{"formula": "Ni3Zn2Al", "sg": "Cmmm, no. 65", "xc": "r²SCAN", "softest optical mode frequency at q = 0 (negative if unstable) [cm-1]": 134.9}
{"formula": "MgZrRu4", "sg": "F-43m, no. 216", "case": "+1% (001) biaxial strain", "xc": "HSE", "cell volume per atom [Å³ per atom]": 15.8}